Task: estimate the r²SCAN+SOC result for intermetallic ScTi4Cu (space group P4/mmm).
Answer: formation energy 0.0 eV per atom

Q: What does r2SCAN meta-GGA give for potassium lithium zinc sulfide (KLiZnS2) (space group I-4m2)?
A: The formation energy is -1.3 eV per atom.

Task: estimate the DFT-LDA result for magnesium cadmium zinc sulfide (MgCdZnS3) (space group R3m).
Answer: formation energy -1.0 eV per atom

Q: What does PET-OMat-S (machine-learned potential) give for In2CuPSe2 (space group I-4m2)?
A: The formation energy is -0.4 eV per atom.